DFT results

WC run on vanadium dioxide(R), ↑↓↑↓ spin order finished: energy relative to the parallel start = 64.94 meV per V atom
HSE run on half-Heusler VCoSb, noncoplanar tetrahedral spin state (remark: doubtful) finished: energy relative to the parallel start = 119.1 meV per V atom